DFT results

* tetragonal TaAu4 (I4/mmm, #139), (1 1 0) face, 6.2 Å film: HSE06 (remark: doubtful: it includes the strain energy of another functional's geometry) surface energy per unit area 1.39 J m-2
* MgIn2Ga2 (P4/mbm), (100) surface, 3.6 Å film: HSE06 (remark: doubtful: it includes the strain energy of another functional's geometry) surface energy per unit area 0.65 J m-2
* Sc6Au5Ag (Cmmm), (010) surface, 7.2 Å film: HSE06 (remark: doubtful: it includes the strain energy of another functional's geometry) surface energy per unit area 1.25 J m-2
* monoclinic SnGe2SeTe2 (Cm, #8), (0 1 0) face, 4.2 Å film: LDA (remark: doubtful: it includes the strain energy of another functional's geometry) surface energy per unit area 0.33 J m-2
* cubic IrBiTe (P213, #198), (0 0 1) face, 6.5 Å film: PET-MAD-S 1.6 (machine-learned potential) surface energy per unit area 0.94 J m-2
* tetragonal CaMg4Pd2 (P42/mnm, #136), (0 0 1) face, 8.8 Å film: HSE06 (remark: doubtful: it includes the strain energy of another functional's geometry) surface energy per unit area 0.91 J m-2
* LaScIn (P4/nmm), (100) surface, 9.4 Å film: PET-OMAD-S (machine-learned potential) (remark: doubtful: the cells may differ in a second way, such as a distortion that only some of them made, so their differences needn't come from the stated change) surface energy per unit area 0.90 J m-2
* tetragonal ordered Sr1.5Ca0.5Zn (P4/mmm, #123), (1 1 0) face, 10.9 Å film: GGA-PBEsol surface energy per unit area 0.54 J m-2
* Ir (P63/mmc), (0001) surface, 4.4 Å film: GGA-PBEsol surface energy per unit area 2.66 J m-2
* hexagonal Ni3GeSi (P-6m2, #187), (11-20) face, 7.6 Å film: r²SCAN+rVV10 surface energy per unit area 1.95 J m-2
* tetragonal Ba2AgSbO6 (I4/m, #87), (1 0 0) face, 11.2 Å film: r²SCAN+D4 surface energy per unit area 1.20 J m-2
* Pd4Au2Cu5 (C2/m), (100) surface, 19.2 Å film: HSE06 (remark: doubtful: it includes the strain energy of another functional's geometry) surface energy per unit area 1.45 J m-2